Relaxed structures from a DFT study of one Kr atom in amorphous GeSe2

They can include metastable forms, forms that only their symmetry keeps from distorting, and reference structures, such as a clean host or a free molecule. Many lattices were held, and may come from another functional. Learned potentials proposed many of the starting structures, and made any amorphous part.

A cell of the film with one added Kr (34 Ge, 1 Kr and 68 Se atoms), relaxed in r2SCAN+rVV10:
103
Lattice="14.2692 0.4928 0.2556 0.4714 14.204 0.0246 0.2429 0.0458 15.202" pbc="T T T"
Ge 5.093 4.376 0.307
Se 6.63 6.154 0.282
Se 2.881 5.176 0.434
Se 10.542 5.357 0.385
Ge 3.329 9.042 0.836
Se 5.551 10.19 0.787
Se 1.769 11.203 0.862
Se 9.332 11.534 0.932
Ge 3.507 13.075 0.892
Se 1.461 0.677 1.364
Se 12.229 9.231 1.721
Ge 10.545 13.469 1.658
Ge 7.916 2.548 1.827
Kr 13.628 4.152 1.986
Se 5.53 3.009 2.317
Se 8.858 7.98 2.251
Ge 10.129 9.961 2.495
Se 8.181 0.387 2.689
Se 0.721 6.742 2.828
Ge 5.013 10.733 2.973
Se 12.543 13.412 2.992
Se 8.797 4.315 3.159
Se 4.34 13.006 3.156
Se 3.31 9.149 3.37
Se 5.338 6.86 3.53
Ge 13.171 8.558 3.792
Ge 6.53 4.751 3.905
Ge 7.273 8.225 3.978
Se 3.103 4.592 4.346
Se 6.835 10.488 4.498
Se 14.179 10.469 4.718
Se 10.049 10.916 4.66
Ge 12.228 11.783 4.724
Ge 1.012 5.513 4.847
Se 11.1 1.52 5.09
Se 11.502 7.634 5.221
Se 0.948 13.721 5.359
Se 13.572 4.437 5.59
Se 6.269 3.495 5.919
Se 8.213 7.221 5.95
Se 4.3 12.013 6.377
Se 10.267 3.228 6.503
Ge 3.974 3.938 6.483
Se 4.526 8.208 6.535
Ge 13.101 14.608 6.63
Ge 12.865 6.401 6.734
Se 0.734 6.944 6.723
Se 2.439 2.174 6.753
Se 12.104 12.475 6.992
Ge 2.11 12.531 7.088
Ge 6.725 8.281 7.447
Se 5.524 0.649 7.502
Se 1.449 10.32 7.627
Ge 3.835 10.108 7.75
Se 7.311 10.546 7.951
Se 9.471 14.085 8.21
Se 4.034 5.374 8.376
Ge 10.278 1.875 8.46
Ge 3.438 1.026 8.554
Se 12.594 1.379 8.747
Se 11.55 6.053 8.663
Ge 12.723 9.934 8.78
Se 0.529 3.799 9.081
Se 2.264 13.643 9.19
Ge 7.068 0.657 9.295
Se 6.889 7.399 9.642
Se 10.433 9.81 9.697
Ge 2.704 4.207 9.98
Ge 6.55 9.741 10.07
Se 4.217 10.246 10.085
Se 7.297 2.864 10.175
Ge 13.28 5.835 10.313
Se 13.392 11.78 10.336
Se 9.645 2.974 10.447
Se 6.377 13.187 10.527
Se 3.788 2.172 10.598
Se 14.123 8.081 10.554
Ge 11.321 11.257 11.271
Se 2.857 5.584 11.902
Se 10.069 13.178 11.942
Se 12.289 4.588 12.056
Se 7.6 10.096 12.175
Se 8.786 5.763 12.251
Ge 7.824 12.485 12.28
Se 1.688 9.379 12.523
Se 10.1 7.709 12.742
Ge 13.799 8.946 12.801
Se 0.911 13.313 12.908
Se 4.356 11.31 13.089
Se 0.879 2.819 13.271
Se 11.843 10.138 13.388
Ge 2.936 3.907 13.625
Ge 11.794 6.291 13.642
Ge 2.09 11.403 13.686
Ge 4.743 13.671 13.7
Se 5.105 2.859 13.754
Se 7.163 13.415 14.315
Se 13.876 7.171 14.352
Ge 8.702 5.024 14.497
Ge 0.49 0.817 14.565
Se 8.404 2.659 14.67
Se 11.623 14.219 14.748
Se 12.42 1.922 15.164

A cell of the film with one added Kr (34 Ge, 1 Kr and 68 Se atoms), relaxed in r2SCAN+rVV10:
103
Lattice="14.2692 0.4928 0.2556 0.4714 14.204 0.0246 0.2429 0.0458 15.202" pbc="T T T"
Ge 5.16 4.402 0.253
Se 6.701 6.169 0.278
Se 12.314 1.908 0.406
Se 2.981 5.275 0.406
Se 10.636 5.395 0.384
Se 5.534 10.132 0.848
Ge 3.279 9.044 0.897
Se 1.778 11.253 0.967
Se 9.32 11.515 0.952
Ge 3.553 13.112 0.987
Se 1.642 0.799 1.544
Se 12.17 9.243 1.685
Ge 10.561 13.423 1.687
Ge 7.945 2.534 1.773
Se 5.553 2.981 2.237
Se 8.836 7.942 2.3
Ge 10.085 9.935 2.533
Se 0.536 6.465 2.613
Se 8.191 0.379 2.669
Ge 5.003 10.665 3.035
Se 12.562 13.276 3.011
Se 8.797 4.32 3.099
Se 4.414 12.961 3.23
Se 3.277 9.103 3.425
Se 5.332 6.798 3.566
Ge 13.084 8.367 3.684
Ge 6.525 4.684 3.872
Ge 7.262 8.156 4.048
Se 3.103 4.497 4.269
Se 6.817 10.416 4.562
Ge 0.97 5.361 4.684
Se 10.011 10.864 4.706
Ge 12.219 11.638 4.735
Se 14.075 10.196 4.806
Se 11.017 1.405 4.888
Se 11.409 7.373 5.047
Se 0.97 13.659 5.224
Se 13.559 4.281 5.492
Se 6.246 3.396 5.864
Se 8.175 7.173 6.043
Se 10.122 3.133 6.26
Ge 3.954 3.873 6.431
Se 4.281 12.002 6.39
Ge 13.093 14.607 6.415
Se 0.713 6.845 6.519
Ge 12.845 6.276 6.601
Se 4.484 8.201 6.608
Se 2.414 2.126 6.75
Ge 2.067 12.514 7.026
Se 12.171 12.47 6.954
Se 5.52 0.6 7.537
Ge 6.683 8.272 7.511
Se 1.417 10.304 7.607
Ge 3.802 10.124 7.793
Se 7.28 10.541 7.988
Ge 10.267 1.913 8.288
Se 4.073 5.284 8.343
Se 9.517 14.063 8.289
Se 12.616 1.505 8.456
Ge 3.414 0.991 8.558
Se 11.585 6.061 8.587
Ge 12.677 10.024 8.785
Se 0.515 3.861 9.038
Se 2.19 13.634 9.133
Ge 7.093 0.678 9.313
Se 6.827 7.419 9.72
Se 10.392 9.914 9.735
Se 7.297 2.953 10.016
Ge 2.692 4.186 9.958
Ge 6.514 9.772 10.117
Se 4.19 10.312 10.129
Se 9.636 3.156 10.205
Ge 13.307 5.944 10.262
Se 13.355 11.887 10.321
Se 14.122 8.2 10.516
Se 3.694 2.127 10.622
Se 6.395 13.245 10.598
Ge 11.308 11.352 11.3
Kr 12.315 1.26 11.802
Se 2.829 5.603 11.855
Se 12.332 4.745 12.036
Se 10.05 13.224 12.106
Se 7.583 10.121 12.215
Se 8.843 5.824 12.267
Ge 7.811 12.508 12.364
Se 1.676 9.536 12.491
Se 10.109 7.799 12.787
Ge 13.813 9.054 12.786
Se 1.197 13.501 13.074
Se 4.401 11.311 13.175
Se 11.857 10.225 13.4
Se 0.835 2.938 13.494
Ge 2.947 3.979 13.627
Se 5.108 2.903 13.692
Ge 11.842 6.41 13.654
Ge 2.148 11.456 13.801
Ge 4.759 13.688 13.768
Se 13.929 7.293 14.346
Se 7.171 13.416 14.412
Ge 8.791 5.053 14.503
Se 8.469 2.686 14.622
Ge 0.598 0.923 14.8
Se 11.726 14.352 14.883

A cell of the film with one added Kr (34 Ge, 1 Kr and 68 Se atoms), relaxed in r2SCAN+rVV10:
103
Lattice="14.2692 0.4928 0.2556 0.4714 14.204 0.0246 0.2429 0.0458 15.202" pbc="T T T"
Ge 5.208 4.441 0.247
Se 12.322 1.965 0.297
Se 6.759 6.199 0.28
Se 10.67 5.417 0.374
Se 3.043 5.337 0.46
Se 5.422 10.125 0.743
Ge 3.146 9.073 0.782
Se 1.693 11.328 0.856
Se 9.397 11.51 0.857
Ge 3.535 13.108 0.959
Se 1.649 0.829 1.494
Ge 10.663 13.43 1.533
Ge 8.008 2.58 1.681
Se 12.218 9.202 1.657
Se 5.605 2.946 2.176
Se 8.854 7.923 2.189
Se 8.262 0.385 2.413
Ge 10.116 9.91 2.438
Se 0.515 6.434 2.653
Ge 4.925 10.588 2.957
Se 12.57 13.342 3
Se 8.813 4.283 3.146
Se 4.309 12.872 3.226
Se 3.195 9.028 3.313
Se 5.332 6.701 3.496
Ge 13.107 8.399 3.703
Ge 6.519 4.613 3.863
Ge 7.258 8.076 3.929
Se 3.066 4.45 4.328
Se 6.774 10.311 4.449
Se 10.017 10.815 4.611
Ge 0.94 5.346 4.734
Se 14.108 10.279 4.737
Ge 12.198 11.663 4.682
Se 11.027 1.425 5.107
Se 11.418 7.483 5.108
Kr 7.624 13.474 5.394
Se 0.919 13.617 5.365
Se 13.494 4.304 5.556
Se 6.204 3.348 5.866
Se 8.185 7.106 5.931
Se 10.219 3.156 6.509
Ge 3.917 3.814 6.485
Se 0.698 6.868 6.54
Se 4.498 8.141 6.549
Se 4.347 12.017 6.494
Ge 12.817 6.322 6.643
Ge 13.063 14.525 6.623
Se 2.351 2.085 6.826
Se 12.024 12.397 6.946
Ge 2.11 12.472 7.111
Ge 6.714 8.208 7.42
Se 1.464 10.244 7.612
Se 5.425 0.836 7.744
Ge 3.845 10.053 7.765
Se 7.32 10.474 7.911
Se 4.118 5.195 8.411
Se 9.475 14.08 8.427
Ge 10.295 1.871 8.512
Se 11.529 6.119 8.616
Ge 3.29 1.03 8.725
Se 12.607 1.335 8.722
Ge 12.678 10.038 8.738
Se 0.49 3.919 9.019
Se 2.179 13.548 9.244
Ge 7.065 0.706 9.46
Se 6.932 7.34 9.619
Se 10.401 9.918 9.722
Ge 2.633 4.231 10.023
Ge 6.589 9.682 10.053
Se 4.256 10.16 10.094
Se 7.384 2.937 10.254
Ge 13.263 5.95 10.272
Se 13.357 11.895 10.284
Se 9.724 3.029 10.494
Se 14.109 8.193 10.504
Se 6.369 13.192 10.608
Se 3.447 2.137 10.805
Ge 11.325 11.353 11.285
Se 2.816 5.707 11.869
Se 12.36 4.711 12.06
Se 10.054 13.198 12.133
Se 8.893 5.913 12.233
Se 7.598 10.059 12.181
Ge 7.808 12.453 12.349
Se 1.67 9.619 12.4
Se 10.208 7.851 12.78
Ge 13.844 9.07 12.755
Se 1.104 13.625 12.968
Se 4.34 11.428 13.089
Se 11.908 10.255 13.393
Se 0.848 3.071 13.541
Se 5.128 3.012 13.64
Ge 2.971 4.095 13.653
Ge 11.902 6.416 13.654
Ge 2.081 11.571 13.69
Ge 4.768 13.754 13.772
Se 13.994 7.31 14.32
Se 7.168 13.385 14.387
Se 8.508 2.756 14.533
Ge 8.835 5.115 14.453
Ge 0.618 1.001 14.745
Se 11.834 14.366 14.732

A cell of the film with one added Kr (34 Ge, 1 Kr and 68 Se atoms), relaxed in r2SCAN+rVV10:
103
Lattice="14.2692 0.4928 0.2556 0.4714 14.204 0.0246 0.2429 0.0458 15.202" pbc="T T T"
Se 12.28 1.93 0.235
Ge 5.214 4.375 0.274
Se 3.029 5.246 0.402
Se 10.697 5.329 0.405
Se 6.83 6.077 0.436
Ge 3.214 9.006 0.838
Se 5.481 10.078 0.756
Se 1.75 11.241 0.862
Se 9.372 11.505 0.902
Ge 3.534 13.075 0.936
Se 1.562 0.717 1.483
Se 12.209 9.214 1.671
Ge 10.596 13.412 1.68
Ge 7.962 2.478 1.831
Se 8.883 7.913 2.235
Se 5.563 2.927 2.255
Ge 10.114 9.919 2.481
Se 0.541 6.431 2.631
Se 8.235 0.327 2.718
Ge 4.981 10.618 2.951
Se 12.582 13.278 3.03
Se 8.82 4.225 3.208
Se 4.376 12.905 3.187
Se 3.258 9.063 3.368
Se 5.34 6.761 3.509
Ge 13.109 8.362 3.689
Ge 6.529 4.656 3.879
Ge 7.279 8.121 3.958
Se 3.096 4.495 4.293
Se 6.822 10.38 4.456
Ge 0.951 5.333 4.709
Se 10.022 10.842 4.657
Ge 12.232 11.618 4.727
Se 14.117 10.208 4.766
Se 11.088 1.384 5.089
Se 11.423 7.416 5.076
Se 0.963 13.595 5.329
Se 13.518 4.264 5.498
Se 6.235 3.409 5.888
Se 8.214 7.126 5.939
Ge 3.938 3.86 6.45
Se 4.334 11.94 6.385
Se 10.285 3.121 6.487
Se 0.693 6.816 6.544
Ge 12.823 6.261 6.621
Se 4.557 8.124 6.557
Ge 13.12 14.491 6.607
Se 2.412 2.088 6.742
Se 12.13 12.353 6.984
Ge 2.128 12.429 7.066
Ge 6.763 8.228 7.441
Se 5.517 0.625 7.511
Se 1.483 10.212 7.616
Ge 3.868 10.035 7.752
Se 7.352 10.503 7.902
Se 9.49 14.015 8.227
Se 4.012 5.267 8.365
Ge 10.324 1.792 8.456
Ge 3.416 0.957 8.555
Se 11.543 6.049 8.6
Se 12.633 1.272 8.721
Ge 12.731 9.933 8.761
Se 0.468 3.776 8.979
Se 2.261 13.546 9.168
Ge 7.092 0.643 9.279
Se 6.96 7.382 9.644
Se 10.445 9.845 9.704
Ge 2.624 4.116 9.936
Ge 6.62 9.736 10.046
Se 7.367 2.879 10.074
Se 4.282 10.213 10.076
Ge 13.277 5.835 10.256
Se 13.42 11.781 10.315
Se 9.698 2.924 10.431
Se 14.131 8.083 10.509
Se 3.666 2.088 10.623
Se 6.404 13.219 10.566
Ge 11.35 11.291 11.269
Se 2.67 5.541 11.818
Se 12.365 4.601 12.047
Se 10.134 13.219 12.014
Se 7.697 10.143 12.135
Se 8.855 5.711 12.303
Ge 7.88 12.525 12.296
Se 1.692 9.476 12.462
Se 10.142 7.683 12.767
Ge 13.829 8.98 12.756
Kr 5.189 7.709 12.978
Se 0.979 13.451 12.979
Se 4.354 11.408 13.065
Se 0.902 2.895 13.442
Se 11.87 10.148 13.369
Se 5.202 2.975 13.627
Ge 2.997 3.967 13.609
Ge 11.879 6.3 13.644
Ge 2.096 11.472 13.687
Ge 4.777 13.732 13.756
Se 13.948 7.228 14.33
Se 7.195 13.388 14.355
Ge 8.846 4.968 14.548
Ge 0.563 0.881 14.71
Se 8.504 2.61 14.68
Se 11.734 14.301 14.845

A cell of the film with one added Kr (34 Ge, 1 Kr and 68 Se atoms), relaxed in r2SCAN+rVV10:
103
Lattice="14.2692 0.4928 0.2556 0.4714 14.204 0.0246 0.2429 0.0458 15.202" pbc="T T T"
Ge 5.155 4.36 0.435
Se 6.671 6.16 0.368
Se 2.976 5.267 0.517
Se 10.654 5.447 0.486
Se 5.44 10.134 0.757
Ge 3.176 9.073 0.853
Se 1.7 11.298 0.863
Ge 3.453 13.158 0.894
Se 9.322 11.656 1.011
Se 1.452 0.775 1.432
Se 12.171 9.286 1.682
Ge 10.575 13.53 1.801
Ge 7.994 2.647 2.205
Se 8.809 8.065 2.214
Se 5.566 3.059 2.499
Ge 10.096 10.025 2.529
Se 0.526 6.507 2.618
Ge 4.945 10.744 2.934
Se 8.3 0.457 3.003
Se 12.63 13.243 3.007
Se 4.349 13.037 3.125
Se 8.788 4.55 3.369
Se 3.203 9.217 3.38
Se 5.276 6.948 3.527
Ge 13.074 8.406 3.686
Ge 6.485 4.9 4.002
Ge 7.228 8.294 3.95
Se 3.118 4.622 4.326
Se 6.783 10.549 4.452
Ge 0.957 5.417 4.696
Se 10.038 10.892 4.733
Se 14.085 10.207 4.825
Ge 12.248 11.671 4.78
Se 11.233 1.395 4.888
Se 11.409 7.402 5.054
Se 1.041 13.7 5.285
Se 13.566 4.306 5.476
Se 8.19 7.277 5.906
Se 6.247 3.711 6.039
Se 10.247 3.117 6.196
Se 4.289 11.953 6.338
Ge 3.913 4.033 6.512
Se 4.508 8.188 6.53
Ge 13.192 14.599 6.524
Ge 12.841 6.285 6.605
Se 0.691 6.866 6.555
Se 2.435 2.217 6.756
Se 12.261 12.458 7.014
Ge 2.121 12.517 7.054
Se 5.477 0.564 7.384
Ge 6.707 8.296 7.432
Se 1.416 10.32 7.618
Ge 3.795 10.083 7.738
Se 7.302 10.558 7.931
Ge 10.337 1.944 8.23
Se 9.59 14.087 8.278
Se 3.943 5.452 8.426
Ge 3.448 1.031 8.527
Se 12.645 1.48 8.592
Se 11.58 6.036 8.581
Ge 12.716 9.854 8.8
Ge 7.097 0.746 9.094
Se 0.533 3.79 9.107
Se 2.266 13.647 9.146
Se 7.302 3.146 9.278
Se 6.886 7.408 9.623
Se 10.412 9.715 9.693
Se 9.551 3.417 9.895
Ge 2.704 4.196 10.031
Ge 6.53 9.75 10.039
Se 4.206 10.265 10.062
Ge 13.269 5.829 10.286
Se 13.336 11.738 10.342
Se 14.125 8.069 10.55
Se 6.442 13.327 10.497
Se 3.794 2.15 10.587
Ge 11.282 11.161 11.276
Se 12.259 4.578 12.026
Se 2.942 5.571 11.956
Se 7.54 10.114 12.15
Se 10.105 13.061 12.066
Kr 7.916 1.709 12.258
Ge 7.802 12.492 12.283
Se 8.784 5.582 12.402
Se 1.625 9.479 12.506
Se 10.033 7.599 12.76
Ge 13.785 8.941 12.8
Se 0.886 13.473 12.949
Se 4.261 11.398 13.054
Se 0.868 2.952 13.389
Se 11.784 10.039 13.38
Ge 11.809 6.274 13.649
Ge 2.964 3.96 13.741
Ge 2.01 11.505 13.686
Ge 4.729 13.721 13.715
Se 5.052 2.781 13.952
Se 13.905 7.158 14.328
Se 7.094 13.261 14.384
Ge 0.465 0.936 14.65
Ge 8.784 5.009 14.706
Se 11.659 14.333 14.91
Se 8.57 2.671 15.109
Se 12.432 2.063 15.346

A cell of the film with one added Kr (34 Ge, 1 Kr and 68 Se atoms), relaxed in r2SCAN+rVV10:
103
Lattice="14.7423 -0.069 0.022 -0.0664 14.4732 -0.4924 0.0221 -0.4959 14.7514" pbc="T T T"
Se 14.595 9.951 -0.273
Se 4.901 13.577 -0.06
Se 2.823 5.696 0.086
Se 5.661 2.9 0.157
Se 10.602 1.751 0.75
Se 6.364 6.372 0.651
Se 3.672 9.754 0.684
Ge 6.885 12.65 0.816
Se 2.359 1.813 1.045
Se 10.195 5.792 1.247
Ge 1.491 10.437 1.384
Ge 4.638 1.212 1.506
Ge 4.322 6.21 1.861
Ge 10.267 3.619 2.197
Ge 8.009 5.702 2.229
Se 6.33 10.809 2.229
Se 1.933 12.661 2.156
Se 8.346 13.829 2.274
Ge 3.457 8.386 2.623
Se 13.052 11.522 2.639
Kr 0.688 4.937 2.983
Se 1.133 8.754 3.03
Se 8.05 3.496 3.083
Se 9.916 10.314 3.239
Ge 14.666 13.072 3.358
Se 13.97 0.801 3.467
Ge 8.076 11.773 3.473
Se 12.087 3.54 3.707
Se 4.652 4.812 3.729
Se 5.194 1.315 3.753
Se 7.924 7.448 3.781
Se 11.792 7.546 4.395
Ge 11.444 11.7 4.365
Ge 2.982 0.523 4.533
Se 4.7 8.882 4.603
Se 10.746 13.972 4.699
Ge 11.774 5.33 5.233
Ge 4.785 6.602 5.313
Se 7.466 11.911 5.745
Se 0.225 13.263 5.682
Ge 14.692 1.065 5.752
Se 1.876 2.445 5.808
Se 3.904 13.706 5.888
Ge 8.405 6.677 5.951
Ge 8.902 13.717 6.221
Se 7.657 1.237 6.367
Se 13.847 5.376 6.382
Se 9.828 4.843 6.498
Se 2.838 6.143 6.543
Ge 11.253 8.657 6.452
Se 12.155 10.857 6.475
Se 8.95 8.762 6.904
Se 6.376 6.011 6.974
Se 12.982 1.651 7.312
Ge 5.577 0.515 7.476
Ge 13.701 3.766 8.076
Se 4.502 2.504 8.433
Se 9.883 13.428 8.388
Ge 3.258 7.42 8.489
Se 12.368 8.042 8.471
Se 1.096 8.331 8.557
Se 5.013 9.051 8.562
Se 6.116 13.471 8.66
Se 1.244 3.751 8.765
Se 2.593 11.987 9.164
Se 8.375 2.429 9.305
Se 8.96 6.188 9.717
Ge 11.335 6.296 9.712
Se 12.148 4.081 9.827
Ge 8.148 0.127 9.871
Ge 4.009 10.415 10.245
Se 3.83 5.981 10.296
Se 8.901 9.954 10.591
Ge 1.69 5.078 10.72
Se 0.222 0.04 10.77
Ge 4.416 2.297 10.797
Ge 0.92 8.631 10.886
Se 14.031 10.293 11.008
Ge 2.181 13.483 10.972
Ge 9.395 7.798 11.431
Se 5.584 11.751 11.419
Ge 8.001 2.617 11.62
Se 11.663 0.967 11.81
Se 5.935 3.793 11.871
Se 0.203 6.542 11.879
Se 11.647 7.252 11.888
Se 4.244 0.274 12.039
Se 2.356 3.017 12.008
Se 2.947 9.175 11.969
Se 8.026 0.319 12.248
Ge 7.243 10.322 12.251
Ge 13.713 0.315 12.806
Se 9.389 4.01 12.92
Se 6.271 8.275 12.906
Ge 14.704 11.325 13.026
Se 2.02 12.568 13.142
Ge 11.093 2.499 13.53
Se 8.381 7.443 13.517
Se 13.058 12.896 13.659
Se 13.052 3.841 13.771
Se 8.451 11.545 13.857
Se 14.348 2.008 14.436
Ge 3.429 2.952 14.409

A cell of the film with one added Kr (34 Ge, 1 Kr and 68 Se atoms), relaxed in r2SCAN+rVV10:
103
Lattice="14.7423 -0.069 0.022 -0.0664 14.4732 -0.4924 0.0221 -0.4959 14.7514" pbc="T T T"
Se 14.692 9.935 -0.252
Se 4.922 13.548 -0.082
Kr 11.148 9.45 0.057
Se 5.598 2.895 0.207
Se 2.61 5.572 0.378
Se 10.625 1.808 0.733
Se 6.269 6.351 0.685
Se 3.722 9.691 0.748
Ge 6.877 12.602 0.83
Se 2.324 1.701 1.102
Se 10.14 5.878 1.172
Ge 1.551 10.418 1.427
Ge 4.623 1.154 1.524
Ge 4.274 6.15 1.968
Ge 10.33 3.718 2.133
Ge 7.988 5.724 2.216
Se 1.96 12.65 2.181
Se 8.357 13.814 2.243
Se 6.31 10.815 2.303
Ge 3.466 8.352 2.703
Se 13.046 11.516 2.668
Se 8.143 3.532 3.094
Se 1.14 8.741 3.075
Ge 14.67 13.074 3.346
Se 13.949 0.787 3.411
Se 9.891 10.343 3.359
Se 12.277 3.759 3.496
Ge 8.055 11.812 3.52
Se 5.222 1.264 3.76
Se 4.719 4.775 3.823
Se 7.925 7.482 3.761
Se 11.855 7.673 4.349
Ge 11.449 11.752 4.406
Ge 2.992 0.547 4.545
Se 4.712 8.866 4.673
Se 10.724 14.019 4.712
Ge 11.89 5.439 5.124
Ge 4.852 6.586 5.381
Ge 14.69 1.111 5.678
Se 1.865 2.51 5.732
Se 0.234 13.321 5.666
Se 7.418 11.975 5.779
Ge 8.475 6.709 5.914
Se 3.855 13.761 5.949
Ge 8.888 13.753 6.248
Se 13.963 5.442 6.277
Se 7.638 1.271 6.394
Se 9.95 4.882 6.372
Ge 11.297 8.721 6.435
Se 12.183 10.925 6.515
Se 2.915 6.093 6.611
Se 8.994 8.79 6.888
Se 6.484 6.026 7.009
Se 12.965 1.742 7.189
Ge 5.561 0.548 7.517
Ge 13.749 3.825 7.967
Se 12.41 8.025 8.422
Se 9.877 13.444 8.408
Se 4.505 2.543 8.482
Ge 3.276 7.408 8.537
Se 1.116 8.332 8.568
Se 5.021 9.043 8.597
Se 6.105 13.482 8.681
Se 1.256 3.735 8.752
Se 2.575 11.981 9.163
Se 8.35 2.432 9.33
Se 8.962 6.118 9.571
Ge 11.33 6.276 9.613
Se 12.193 4.088 9.721
Ge 8.139 0.13 9.896
Ge 3.988 10.417 10.253
Se 3.809 5.978 10.362
Se 8.837 9.879 10.581
Ge 1.665 5.056 10.725
Se 0.217 0.039 10.771
Ge 4.402 2.317 10.847
Ge 0.909 8.619 10.895
Ge 2.178 13.488 10.965
Se 13.996 10.256 11.056
Ge 9.312 7.69 11.336
Se 5.572 11.74 11.423
Ge 7.985 2.61 11.646
Se 11.668 0.928 11.799
Se 11.572 7.179 11.809
Se 5.93 3.795 11.928
Se 0.168 6.529 11.861
Se 4.24 0.271 12.046
Se 2.923 9.192 11.988
Se 2.339 3.024 12.056
Ge 7.173 10.239 12.241
Se 8.025 0.312 12.274
Ge 13.714 0.289 12.812
Se 6.127 8.184 12.752
Se 9.414 4.01 12.884
Ge -0.018 11.379 13.025
Se 2.024 12.577 13.135
Se 8.181 7.216 13.342
Ge 11.117 2.499 13.483
Se 13.086 3.829 13.699
Se 13.07 12.876 13.684
Se 8.404 11.414 13.868
Se 14.345 1.994 14.428
Ge 3.346 2.904 14.511

A cell of the film with one added Kr (34 Ge, 1 Kr and 68 Se atoms), relaxed in r2SCAN+rVV10:
103
Lattice="14.7423 -0.069 0.022 -0.0664 14.4732 -0.4924 0.0221 -0.4959 14.7514" pbc="T T T"
Se 14.653 9.952 -0.23
Se 4.94 13.574 -0.093
Se 5.591 2.925 0.186
Se 2.591 5.599 0.363
Se 10.616 1.784 0.732
Se 6.245 6.376 0.696
Se 3.687 9.701 0.742
Ge 6.908 12.642 0.809
Se 2.32 1.723 1.079
Se 10.074 5.837 1.152
Kr 13.539 6.94 1.215
Ge 1.535 10.452 1.446
Ge 4.62 1.182 1.504
Ge 4.24 6.181 1.971
Ge 10.293 3.692 2.134
Se 1.937 12.711 2.123
Ge 7.942 5.687 2.224
Se 6.349 10.802 2.222
Se 8.362 13.828 2.265
Ge 3.484 8.403 2.732
Se 13.067 11.499 2.664
Se 8.106 3.492 3.096
Se 1.214 8.912 3.239
Se 9.924 10.32 3.257
Ge 14.664 13.089 3.336
Se 13.917 0.797 3.428
Se 12.225 3.735 3.52
Ge 8.083 11.779 3.469
Se 5.206 1.278 3.744
Se 4.699 4.786 3.811
Se 7.963 7.435 3.783
Se 11.831 7.639 4.405
Ge 11.448 11.713 4.382
Ge 2.977 0.556 4.528
Se 4.811 8.871 4.662
Se 10.735 13.982 4.705
Ge 11.847 5.4 5.169
Ge 4.857 6.589 5.375
Ge 14.675 1.106 5.693
Se 1.847 2.51 5.728
Se 7.446 11.91 5.733
Se 0.24 13.313 5.654
Ge 8.454 6.652 5.943
Se 3.851 13.742 5.908
Ge 8.885 13.709 6.222
Se 13.927 5.416 6.307
Se 7.638 1.227 6.359
Se 9.925 4.838 6.441
Ge 11.259 8.69 6.476
Se 12.133 10.899 6.514
Se 2.886 6.16 6.572
Se 8.953 8.747 6.905
Se 6.454 5.965 7.014
Se 12.964 1.716 7.234
Ge 5.555 0.523 7.484
Ge 13.734 3.809 8.006
Se 4.491 2.517 8.448
Se 9.858 13.405 8.39
Ge 3.283 7.428 8.522
Se 12.396 8.04 8.471
Se 1.121 8.342 8.579
Se 5.044 9.045 8.598
Se 6.091 13.457 8.647
Se 1.258 3.749 8.747
Se 2.599 11.963 9.166
Se 8.343 2.408 9.285
Se 8.98 6.153 9.681
Ge 11.351 6.294 9.701
Se 12.18 4.088 9.764
Ge 8.123 0.108 9.863
Se 3.829 5.975 10.324
Ge 4.025 10.415 10.265
Se 8.889 9.902 10.595
Ge 1.684 5.069 10.716
Se 0.209 0.001 10.751
Ge 4.393 2.31 10.816
Ge 0.937 8.626 10.908
Ge 2.18 13.476 10.958
Se 14.034 10.268 11.059
Ge 9.37 7.741 11.426
Se 5.607 11.755 11.42
Ge 7.976 2.599 11.599
Se 11.624 0.843 11.792
Se 5.927 3.79 11.885
Se 0.204 6.535 11.881
Se 11.625 7.215 11.899
Se 4.234 0.274 12.031
Se 2.339 3.031 12.039
Se 2.962 9.177 11.992
Se 8.004 0.305 12.239
Ge 7.242 10.301 12.258
Ge 13.696 0.25 12.787
Se 9.406 3.98 12.853
Se 6.228 8.266 12.89
Ge 0.001 11.382 13.038
Se 2.044 12.576 13.135
Ge 11.084 2.443 13.455
Se 8.309 7.357 13.487
Se 13.058 3.765 13.592
Se 13.076 12.859 13.688
Se 8.471 11.512 13.856
Se 14.328 1.97 14.378
Ge 3.338 2.933 14.493
